{"formula": "Si (elemental silicon)", "case": "N–Pt defect pair (N_Si–Pt_Si), charge 0, spin 1/2, about C1 symmetry, nucleus: Si with 4 Si at 2.35 to 2.37 Å, 3.83 Å from the atom with the most spin", "xc": "HSE", "remark": "this charge is never the stable one", "local spin population from Voronoi analysis [electrons]": 0.044, "PAW-sphere s spin population of the atom [electrons]": 0.004, "site-projected net spin of p character (PAW sphere) [electrons]": 0.012, "atomic d spin population ρ_d (PAW sphere) [electrons]": 0.002}
{"formula": "beta-Si3N4", "sg": "P63/m", "case": "P on Si's site next to interstitial H, charge -1, spin 1/2, about C1 symmetry, nucleus: Si with 4 N at 1.73 to 1.75 Å, 2.91 Å from the atom with the most spin", "xc": "DD-PBE0 on HSE06 geometries", "remark": "this charge is never the stable one", "local spin population from Voronoi analysis [electrons]": 0.015}